Simulation summary

IrIn6 [P4/mmm, tetragonal], (001) facet by DFT-r2SCAN -> surface energy σ 0.3 J/m2
C15 CaPt2 [Fd-3m], (100) surface by DFT-PBEsol -> surface energy σ 1.5 J/m2
Ti3NiZn2 [P-3m1, trigonal], (10-12) facet by r2SCAN+rVV10 -> surface energy σ 2.0 J/m2
In6Sn7 [R-3m], (11-23) surface by RPBE (remark: perhaps lowered by a distortion) -> surface energy σ 0.2 J/m2
Sr2V3O9 [Cc, monoclinic], (111) facet by r2SCAN+U+rVV10 (remark: may be polar) -> surface energy σ 0.9 J/m2
Ba2Si5N8 [Pmn21, orthorhombic], (100) facet by r2SCAN+rVV10 -> surface energy σ 2.0 J/m2
Hf9Mo4B [P63/mmc, hexagonal], (11-20) facet by DFT-r2SCAN -> surface energy σ 2.4 J/m2
MgAl2SiN4 [I-42m, tetragonal], (110) facet by DFT-r2SCAN -> surface energy σ 2.4 J/m2